At the r2SCAN level, Pr4N2Se3 in C2/c shows an average Bader charge of Pr of 1.89 e, an average Bader charge of N of -1.75 e and an average Bader charge of Se of -1.36 e.
At the r2SCAN level, Ba4Bi3MgO12 in Im-3m shows an average Bader charge of Ba of 1.60 e, an average Bader charge of Bi of 2.47 e, an average Bader charge of Mg of 1.77 e and an average Bader charge of O of -1.30 e.
At the r²SCAN+U level, Cr2Li3O5 in No. 2 shows an average Bader charge of Li of 0.90 e, an average Bader charge of Cr of 1.93 e and an average Bader charge of O of -1.31 e.
At the r2SCAN level, ThEuGe2O7 in No. 5 shows an average Bader charge of Eu of 1.69 e, an average Bader charge of Th of 2.82 e, an average Bader charge of Ge of 2.48 e and an average Bader charge of O of -1.35 e.
At the r2SCAN level, SnPt4 in No. 87 shows an average Bader charge of Pt of -0.30 e and an average Bader charge of Sn of 1.21 e.
According to r2SCAN, Sc3Au2 in P4/mbm has an average Bader charge of Sc of 1.44 e and an average Bader charge of Au of -2.16 e.
According to r2SCAN, Sn6Mg5Ca in No. 71 has an average Bader charge of Ca of 1.29 e, an average Bader charge of Mg of 1.45 e and an average Bader charge of Sn of -1.42 e.
At the r2SCAN level, PtRhNi2 in No. 123 shows an average Bader charge of Ni of 0.31 e, an average Bader charge of Rh of -0.20 e and an average Bader charge of Pt of -0.42 e.
At the r2SCAN level, Al3Fe2Si in No. 227 shows an average Bader charge of Fe of -2.22 e, an average Bader charge of Al of 1.71 e and an average Bader charge of Si of -0.70 e.
According to r2SCAN, Ga2Pt7Ca3 in No. 166 has an average Bader charge of Ca of 1.44 e, an average Bader charge of Pt of -0.81 e and an average Bader charge of Ga of 0.66 e.
At the r²SCAN+rVV10 level, C15H6BrNO3 in No. 2 shows an average Bader charge of C of 0.24 e, an average Bader charge of H of 0.20 e, an average Bader charge of O of -1.18 e, an average Bader charge of N of -1.28 e and an average Bader charge of Br of -0.02 e.
At the r2SCAN level, Cu2AgTeS in No. 11 shows an average Bader charge of Ag of 0.34 e, an average Bader charge of Cu of 0.38 e, an average Bader charge of Te of -0.27 e and an average Bader charge of S of -0.82 e.
According to r²SCAN+rVV10, C16H15BrCl3NO2 in No. 2 has an average Bader charge of C of 0.15 e, an average Bader charge of H of 0.13 e, an average Bader charge of O of -1.18 e, an average Bader charge of N of -1.36 e, an average Bader charge of Br of -0.12 e and an average Bader charge of Cl of -0.19 e.
According to r2SCAN, Ce3NS3 in No. 62 has an average Bader charge of Ce of 1.87 e, an average Bader charge of N of -1.63 e and an average Bader charge of S of -1.32 e.
According to r2SCAN, Al2PtPdLa2 in No. 26 has an average Bader charge of La of 1.38 e, an average Bader charge of Pd of -1.99 e, an average Bader charge of Pt of -2.74 e and an average Bader charge of Al of 0.98 e.
At the r2SCAN level, Zn2AgPd in No. 225 shows an average Bader charge of Pd of -0.59 e, an average Bader charge of Ag of -0.22 e and an average Bader charge of Zn of 0.40 e.